First-principles data

r2SCAN gives ScHf4Ag2B8 (P3m1) a bulk modulus of 175 GPa.